DFT results

crystal, symmetry, case, functional, remark, result
PbGeSTe, Cm, -, SevenNet-0 (machine-learned potential), doubtful: it relaxed to a cell whose proportions differ from the given one's by over 8%, K0 28 GPa
ZrTa2Mo, P4/mmm, -, PET-OMat-S (machine-learned potential), without LO-TO splitting, highest-frequency Γ mode without LO–TO splitting 203 cm⁻¹
SnPbGe2Si8, P1, +2.4% biaxial strain parallel to (010), DFT (LDA), -, E_strained − E_unstrained 13.05 meV atom⁻¹; ⟨σ∥⟩ (tension positive) 3.838 GPa
SrBa2Br5Cl, Cm, -, PET-OMAD-S (machine-learned potential), -, polycrystalline shear modulus in the Voigt-Reuss-Hill approximation 9.17 GPa; E_Hill 24.86 GPa; VRH Poisson's ratio 0.356; longitudinal wave speed cL in a polycrystal 3.103 km/s; polycrystalline transverse sound velocity 1.467 km/s; elastic Debye temperature θD 150.9 K
NbPdGa, I4mm, -, DFT-r2SCAN, -, electron-phonon resistivity at 300 K 15.2 micro-ohm cm
PdAlSn, F-43m, -, PET-OMat-S (machine-learned potential), -, maximum zone-centre phonon frequency ω_max of the modelled cell 211.6 cm⁻¹; excess enthalpy over a mechanical mixture of Fm-3m PdAl2 and Fm-3m PdSn2 7.124 meV atom⁻¹
WNi2, Immm, -, vdW-DF-cx, -, density of states within about 0.2 eV of the Fermi energy 0.613 states/eV per atom; average Fermi velocity 4.103 10⁵ m/s
CGe2Si5, P3m1, +2.25% shear strain between [11-20] and [1-100], DFT-r2SCAN, -, density of states within about 0.2 eV of the Fermi energy 0.058 states/eV per atom; E_strained − E_unstrained 1.901 meV atom⁻¹; shear stress 1.446 GPa
Ba2AuO2Cl, R-3m, -, DFT-PBEsol, -, crystallographic density Dx 5.932 g/cc; average nearest-neighbor distance 2.391 Å; unit-cell parameter a 4.272 Å; unit cell dimension c 28.65 Å; ⟨d⟩ from the Au site to its 2 NNs 1.992 Å
ScAlO3, R-3c, -, MN15-L, -, effective mass of electrons 1.58 m_e
Sc2TiZn3, Cmmm, -, PBEsol+SOC, -, total magnetic moment per atom 0.13 μ_B/atom
CuInAl3GaSe8, R3m, -, DFT-HSE06, -, calculated bandgap energy 0.96 eV